Simulation summary

Al4N3P (space group #36), O-on-N substitution (site 1 of 2), 1 out of 18 / DFT (PBEsol) (remark: doubtful) / calculated largest energy gap near the Fermi level: 0.843 eV
CsNbP2O8 (space group #12), F-on-O substitution (site 1 of 3), 1 out of 24 / DSH / calculated largest energy gap near the Fermi level: 3.779 eV / calculated HOMO-LUMO energy gap ΔEHL: 2.200 eV / total magnetic moment per cell: 1 μ_B / largest atomic spin magnetic moment: 0.501 μ_B
MgMnVP2O8F2 (space group #2), neutral O vacancy (site 3 of 4), calculated in a cell of 30 atoms / CAM-B3LYP (remark: doubtful) / calculated largest energy gap near the Fermi level: 3.013 eV
α-NiMoO4 (space group C2/m), Zr substituting for Mo (site 2 of 2), 1 in 4 / DSH / calculated largest energy gap near the Fermi level: 2.211 eV / calculated HOMO-LUMO energy gap ΔEHL: 2.211 eV / total magnetic moment per cell: 6 μ_B / largest atomic spin magnetic moment: 1.834 μ_B [observed: undoped NiMoO4 (C2/m): band gap = 2.0 eV]
MgCdSe2 (space group #8), Ga-on-Cd substitution (site 2 of 2), 1 out of 8 / DFT (PBEsol) (remark: doubtful: it relaxed to a cell whose proportions differ from the given one's by over 8%) / calculated largest energy gap near the Fermi level: 1.284 eV / calculated HOMO-LUMO energy gap ΔEHL: 0.000 eV
KSnBr3 (space group #63), neutral K self-interstitial, calculated in a cell of 30 atoms / DFT (PBEsol) / calculated largest energy gap near the Fermi level: 2.019 eV / calculated HOMO-LUMO energy gap ΔEHL: 0.000 eV
In2GaP2As (space group #119) / hybrid DFT (HSE06) / calculated largest energy gap near the Fermi level: 1.195 eV / calculated HOMO-LUMO energy gap ΔEHL: 1.195 eV
zircon-type YVO4, Cr-on-Y substitution, 1 out of 8 / r²SCAN+rVV10 / calculated largest energy gap near the Fermi level: 2.462 eV / calculated HOMO-LUMO energy gap ΔEHL: 2.462 eV [observed: undoped YVO4 (I41/amd): band gap = 3.8 eV]